Compound & Symmetry & System & Functional & Density of states within about 0.2 eV of the Fermi energy [states/eV per atom] \\
\hline
Mo3C2 & P63/mmc & on the lattice of Ti3C2 & r2SCAN & 0.586 \\